DFT results

* amorphous Ga-Zn oxide (Ga:Zn = 5:1), Ga atom (bonded to 4 O; 3.96 Å from the defect) at an O vacancy with one H 2.8 Å away (charge -1; as H on metal; the missing O was bonded to 3 Ga; the metals nearest to the vacant site are Ga at 1.5 Å, Ga at 1.6 Å, Ga at 2.3 Å, Ga at 2.9 Å and Ga at 3.1 Å): r²SCAN (remark: not checked against measurements; a learned potential made the glass; metals trap two of the electrons; without the cell's charged background, about 0.2 eV higher per unit of positive charge; with the core hole its sign may differ) initial-state Ga 1s core-level binding energy shift relative to the Ga average in the defect-free film -0.42 eV, initial-state Ga 1s core-level binding energy shift relative to the same atom in the defect-free structure -0.11 eV
* a-Ga-Zn-O (cation ratio Ga:Zn = 1:1), Ga atom (bonded to 4 O; 3.36 Å from the defect) at an O vacancy (charge +2; the missing O was bonded to 2 Ga and 1 Zn; nearest metals Ga at 1.7 Å, Ga at 2.0 Å, Zn at 2.3 Å, Ga at 2.6 Å and Ga at 2.7 Å): r²SCAN (remark: not checked against measurements; a learned potential made the glass; without the cell's charged background, about 0.2 eV higher per unit of positive charge; with the core hole its sign may differ) initial-state Ga 1s core-level binding energy shift relative to the Ga average in the defect-free film 0.46 eV, initial-state Ga 1s core-level binding energy shift relative to the same atom in the defect-free structure 0.49 eV
* amorphous In-Ga oxide (In:Ga = 1:1), Ga atom (with a share of the trapped electrons; neighbours O at 1.90, 1.92 and 1.92 Å; nearest metal Ga at 3.08 Å; 1.56 Å from the defect) at an O vacancy with one H 2.6 Å away (charge -1; as H on metal; the missing O was bonded to 2 In and 1 Ga; the metals nearest to the vacant site are Ga at 1.6 Å, In at 1.9 Å, In at 2.0 Å, Ga at 3.6 Å and In at 3.7 Å): r²SCAN (remark: not checked against measurements; a learned potential made the glass; metals trap two of the electrons, and in HSE06 such forms are almost never as stable as charge +1; without the cell's charged background, about 0.2 eV higher per unit of positive charge; with the core hole its sign may differ) initial-state Ga 1s core-level binding energy shift relative to the Ga average in the defect-free film -0.01 eV, initial-state Ga 1s core-level binding energy shift relative to the same atom in the defect-free structure 0.12 eV
* Ga2O3 in the amorphous state, Ga atom (bonded to 5 O; to 6 O without the defect; 2.18 Å from the defect) at an O vacancy (charge 0; the missing O was bonded to 4 Ga; nearest metals Ga at 1.2 Å, Ga at 1.7 Å, Ga at 2.2 Å, Ga at 2.5 Å and Ga at 3.5 Å): r²SCAN (remark: not checked against measurements; a learned potential made the glass; with the core hole its sign may differ) initial-state Ga 1s core-level binding energy shift relative to the Ga average in the defect-free film 0.20 eV, initial-state Ga 1s core-level binding energy shift relative to the same atom in the defect-free structure 0.39 eV
* a-InGaZnO (In:Ga:Zn = 2:3:1), Ga atom (bonded to 5 O; 3.92 Å from the defect) at an O vacancy with one H 2.9 Å away (charge -1; as H on metal; the missing O was bonded to 2 In and 2 Ga; the metals nearest to the vacant site are Zn at 0.9 Å, In at 2.2 Å, In at 2.4 Å, Ga at 2.6 Å and Zn at 3.4 Å): r²SCAN (remark: not checked against measurements; a learned potential made the glass; metals trap two of the electrons, and in HSE06 such forms are almost never as stable as charge +1; without the cell's charged background, about 0.2 eV higher per unit of positive charge; with the core hole its sign may differ) initial-state Ga 1s core-level binding energy shift relative to the Ga average in the defect-free film -0.12 eV, initial-state Ga 1s core-level binding energy shift relative to the same atom in the defect-free structure -0.09 eV
* amorphous In-Ga oxide (In:Ga = 1:5), Ga atom (bonded to 4 O; 3.43 Å from the defect) at interstitial H (charge +1; as a hydroxyl; nearest metals Ga at 2.3 Å, Ga at 2.6 Å, Ga at 2.8 Å, Ga at 2.8 Å and Ga at 2.8 Å): r²SCAN (remark: not checked against measurements; a learned potential made the glass; without the cell's charged background, about 0.2 eV higher per unit of positive charge; with the core hole its sign may differ) initial-state Ga 1s core-level binding energy shift relative to the Ga average in the defect-free film -0.14 eV, initial-state Ga 1s core-level binding energy shift relative to the same atom in the defect-free structure 0.11 eV
* a-InGaZnO4 at a low density of 4.75 g/cm³, Ga atom (bonded to 4 O; 3.23 Å from the defect) at an O vacancy holding one H (charge -1; as H on metal; the missing O was bonded to 2 In, 1 Ga and 1 Zn; nearest metals In at 1.7 Å, Ga at 2.0 Å, In at 2.4 Å, Zn at 2.7 Å and Zn at 3.4 Å): r²SCAN (remark: not checked against measurements; a learned potential made the glass; it may ionize in a larger cell; metals trap two of the electrons, and in HSE06 such forms are almost never as stable as charge +1; without the cell's charged background, about 0.2 eV higher per unit of positive charge; with the core hole its sign may differ) initial-state Ga 1s core-level binding energy shift relative to the Ga average in the defect-free film 0.15 eV, initial-state Ga 1s core-level binding energy shift relative to the same atom in the defect-free structure -0.06 eV
* amorphous Ga-Zn oxide (Ga:Zn = 2:1), Ga atom (bonded to 5 O; 3.61 Å from the defect) at an O vacancy (charge 0; the missing O was bonded to 2 Ga and 2 Zn; nearest metals Zn at 1.6 Å, Zn at 1.6 Å, Ga at 1.9 Å, Ga at 2.5 Å and Ga at 3.5 Å): r²SCAN (remark: not checked against measurements; a learned potential made the glass; with the core hole its sign may differ) initial-state Ga 1s core-level binding energy shift relative to the Ga average in the defect-free film -0.35 eV, initial-state Ga 1s core-level binding energy shift relative to the same atom in the defect-free structure 0.10 eV